DFT results

Calculations on a neutral F vacancy in cubic BaF₂ (Fm-3m) (24 atoms per supercell) with PBEsol yield a net spin magnetic moment per cell of 1 μ_B and a largest single-site spin moment (m_max) of 0.048 μ_B.
Calculations on a Ti-for-Y substitution in NaYF₄ (R-3m) (1 in every 4 substituted) with LDA yield a net spin magnetic moment per cell of 1 μ_B and a largest single-site spin moment (m_max) of 0.805 μ_B.